Computed values

At the DFT-PBEsol level, Pb8S3O2SeTe2 [Pmm2] (remark: doubtful) shows an extinction coefficient at 589 nm of 2.114.